Calculated properties

crystal	space group	system	functional	remark	result
ZrHfO4	Pc, #7	C_O-H_i associate, on the O site with 2 Hf + 1 Zr neighbours at a mean 2.11 Å, net spin 1 μB at charge 0 and 0 μB at charge -1, in a metastable form at charge -1	DD-r²SCAN	one charge is never the lowest (negative U); the host also self-traps holes; from an extrapolated curve; such barriers missed their lab check, and real ones can be far lower	hole capture barrier Eb (classical, CCD, initial charge state q = -1) 1.34 eV
4H-SiC	-	Cl atom occupying a C lattice site neighboring a vanadium atom occupying a Si lattice site, on the quasi-cubic site of C and the quasi-cubic site of Si, net spin 3 μB at charge +1 and 2 μB at charge 0	r²SCAN	the spin is unsure; from an extrapolated curve; such barriers missed their lab check, and real ones can be far lower	hole capture barrier Eb (classical, CCD, initial charge state q = 0) 1.66 eV
β-Ga2O3	C2/m	S on O's site next to a vacancy of Ga, on the Ga site with 4 O neighbours at a mean 1.84 Å and the O site with 3 Ga neighbours at a mean 1.87 Å, net spin 1 μB at charge 0 and 0 μB at charge -1	HISS	the same atoms are lower as another defect; the host also self-traps holes; from an extrapolated curve; such barriers missed their lab check, and real ones can be far lower	hole capture barrier Eb (classical, CCD, initial charge state q = -1) 1.44 eV